trigonal ordered Sn0.5Ge0.5C2 (#156) was studied in DFT (PBEsol), where its volume equals 11.4 A^3/atom. orthorhombic Ti3MoSi3Ge (#25) (+0.8% (100) biaxial strain) was studied in DFT (PBEsol), where its volume equals 14.6 A^3/atom. Within DFT (PBE), cubic ordered Ga0.5Al0.5Sb (#216) is found to have a volume of 30.4 A^3/atom. trigonal Pt3TeSe5 (#157) was studied in PET-MAD-S 1.6 (machine-learned potential) (remark: doubtful: it relaxed to a cell whose proportions differ from the given one's by over 8%), where its volume equals 23.3 A^3/atom.